Task: estimate the DFT-LDA result for antipolar Pbca-ZrO2 with 6.25% of the host cations replaced by barium and 3.12% of the oxygen sites left vacant to compensate (in-plane lattice fixed to the polar phase's (111) plane at -2% biaxial strain, most stable orientation of this phase, one Zr30Ba2O62 special quasirandom structure) (remark: not checked against measurements).
Answer: minimum pseudocubic lattice parameter 4.958 Å, intermediate pseudocubic lattice parameter 5.070 Å and longest pseudocubic lattice parameter 5.221 Å

Q: What does DFT-LDA give for antipolar Pbca-Hf0.5Zr0.5O2 with 6.25% of the host cations replaced by strontium and 3.12% of the oxygen sites left vacant to compensate (in-plane lattice fixed to the polar phase's (111) plane at -2% biaxial strain, most stable orientation of this phase, one Hf15Zr15Sr2O62 special quasirandom structure) (remark: not checked against measurements)?
A: The minimum pseudocubic lattice parameter is 4.952 Å, the intermediate pseudocubic lattice parameter is 5.042 Å and the longest pseudocubic lattice parameter is 5.185 Å.

Task: estimate the r²SCAN+rVV10 result for monoclinic (P21/c) HfO2 with La on 6.25% of the cation sites and V on 6.25% of the cation sites (stress-free, one quasi-random Hf28La2V2O64 cell) (remark: not checked against measurements).
Answer: minimum pseudocubic lattice parameter 5.119 Å, intermediate pseudocubic lattice parameter 5.165 Å and longest pseudocubic lattice parameter 5.358 Å

Q: What does r2SCAN meta-GGA give for antipolar orthorhombic (Pbca) ZrO2 with Y on 3.12% of the cation sites and Cl on 1.56% of the anion sites (stress-free, one quasi-random Zr31YO63Cl cell) (remark: not checked against measurements)?
A: The minimum pseudocubic lattice parameter is 5.073 Å, the intermediate pseudocubic lattice parameter is 5.121 Å and the longest pseudocubic lattice parameter is 5.291 Å.

Q: What does r²SCAN+rVV10 give for Y,Gd-codoped m-ZrO2 (P21/c), 3.12% Y and 3.12% Gd per cation site, compensating V_O on 1.56% of O sites (fully relaxed, single Zr30YGdO63 SQS) (remark: not checked against measurements)?
A: The minimum pseudocubic lattice parameter is 5.170 Å, the intermediate pseudocubic lattice parameter is 5.233 Å and the longest pseudocubic lattice parameter is 5.326 Å.

Task: estimate the DFT-LDA result for Si+Ce co-substituted Hf0.5Zr0.5O2 with the tetragonal P42/nmc structure (cation-site fractions: 6.25% Si, 6.25% Ce) (fully relaxed, single Hf14Zr14Si2Ce2O64 SQS) (remark: not checked against measurements; the tetragonal cell is distorted, and is tetragonal only on average; the atoms moved further after the cell was relaxed, which leaves some stress).
Answer: minimum pseudocubic lattice parameter 5.015 Å, intermediate pseudocubic lattice parameter 5.042 Å and longest pseudocubic lattice parameter 5.171 Å

Task: estimate the DFT (PBEsol) result for Gd-doped monoclinic ZrO2 (P21/c) with Gd on 12.5% of cation sites and charge-compensating vacancies on 3.12% of O sites (in-plane lattice fixed to the polar phase's (001) plane at +2% biaxial strain, most stable orientation of this phase, one Zr28Gd4O62 special quasirandom structure) (remark: not checked against measurements).
Answer: minimum pseudocubic lattice parameter 5.185 Å, intermediate pseudocubic lattice parameter 5.201 Å and longest pseudocubic lattice parameter 5.384 Å

Q: What does DFT (PBEsol) give for antipolar orthorhombic (Pbca) HfO2 with Sc on 6.25% of the cation sites and V on 6.25% of the cation sites (stress-free, one quasi-random Hf28Sc2V2O64 cell) (remark: not checked against measurements)?
A: The minimum pseudocubic lattice parameter is 4.963 Å, the intermediate pseudocubic lattice parameter is 5.028 Å and the longest pseudocubic lattice parameter is 5.192 Å.

Task: estimate the DFT-LDA result for polar o-HfO2 with 6.25% of the cations replaced by Nd and 1.56% of the O sites left vacant as compensation (in-plane lattice fixed to the polar phase's (111) plane at -2% biaxial strain, most stable orientation of this phase, one Hf30Nd2O63 special quasirandom structure) (remark: not checked against measurements).
Answer: minimum pseudocubic lattice parameter 4.986 Å, intermediate pseudocubic lattice parameter 5.018 Å and longest pseudocubic lattice parameter 5.160 Å

Task: estimate the HSE06 hybrid DFT result for monoclinic (P21/c) HfO2 with N on 1.56% of the anion sites and H on 1.56% of the anion sites (Hf32O62NH periodic cell, no epitaxial constraint, relaxed lattice) (remark: not checked against measurements).
Answer: minimum pseudocubic lattice parameter 5.130 Å, intermediate pseudocubic lattice parameter 5.171 Å and longest pseudocubic lattice parameter 5.302 Å

Task: estimate the r²SCAN+rVV10 result for Ca-doped monoclinic Hf0.25Zr0.75O2 (P21/c) with Ca on 6.25% of cation sites and charge-compensating vacancies on 3.12% of O sites (fully relaxed, single Zr23Hf7Ca2O62 SQS) (remark: not checked against measurements).
Answer: minimum pseudocubic lattice parameter 5.134 Å, intermediate pseudocubic lattice parameter 5.233 Å and longest pseudocubic lattice parameter 5.299 Å

Q: What does r2SCAN meta-GGA give for charge-compensated Na-doped tetragonal ZrO2 (P42/nmc) with Na on 6.25% of cation sites and vacancies on 4.69% of O sites (fully relaxed, single Zr30Na2O61 SQS) (remark: not checked against measurements; the tetragonal cell has distorted in this method)?
A: The minimum pseudocubic lattice parameter is 5.112 Å, the intermediate pseudocubic lattice parameter is 5.118 Å and the longest pseudocubic lattice parameter is 5.176 Å.

Q: What does r2SCAN meta-GGA give for antipolar orthorhombic (Pbca) Hf0.5Zr0.5O2 with Sr on 3.12% of the cation sites and compensating vacancies on 1.56% of the O sites (clamped to the polar phase's (111) plane at -2% biaxial strain, in its own lowest orientation, one quasi-random Zr16Hf15SrO63 cell) (remark: not checked against measurements)?
A: The minimum pseudocubic lattice parameter is 5.005 Å, the intermediate pseudocubic lattice parameter is 5.076 Å and the longest pseudocubic lattice parameter is 5.227 Å.

Task: estimate the r²SCAN+rVV10 result for Ce-doped polar orthorhombic Hf0.5Zr0.5O2 (Pca2₁) with Ce on 12.5% of cation sites (in-plane lattice fixed to the polar phase's (001) plane at +2% biaxial strain, most stable orientation of this phase, one Hf14Zr14Ce4O64 special quasirandom structure) (remark: not checked against measurements).
Answer: minimum pseudocubic lattice parameter 5.033 Å, intermediate pseudocubic lattice parameter 5.195 Å and longest pseudocubic lattice parameter 5.394 Å

Q: What does r²SCAN+rVV10 give for Si+Ce co-substituted Hf0.5Zr0.5O2 with the tetragonal P42/nmc structure (cation-site fractions: 3.12% Si, 3.12% Ce) (fully relaxed, single Hf15Zr15SiCeO64 SQS) (remark: not checked against measurements; the tetragonal cell is distorted, and is tetragonal only on average)?
A: The minimum pseudocubic lattice parameter is 5.075 Å, the intermediate pseudocubic lattice parameter is 5.075 Å and the longest pseudocubic lattice parameter is 5.216 Å.

Q: What does DFT (PBEsol) give for non-polar orthorhombic Hf0.5Zr0.5O2 (space group Pbcn) co-doped with 12.5 cat.% Sc and 6.25 cat.% W (fully relaxed, single Hf13Zr13Sc4W2O64 SQS) (remark: not checked against measurements)?
A: The minimum pseudocubic lattice parameter is 4.914 Å, the intermediate pseudocubic lattice parameter is 5.191 Å and the longest pseudocubic lattice parameter is 5.700 Å.